First-principles data

Zn3AuIr2(110) slab (space group P4/mmm), 6.5 Å thin film by HISS (remark: doubtful: it includes the strain energy of another functional's geometry) -> surface formation energy 1.7 J/m^2
SnCuBa(100) slab (space group P4/nmm), 9.4 Å thin film by DFT (LDA) (remark: doubtful) -> DOS within ~0.2 eV of EF 0.688 states/eV per atom